Task: estimate the SOGGA11-X result for GeSi5 [Imm2] (-2.25% uniaxial strain along [010]).
Answer: calculated smallest direct gap 3.376 eV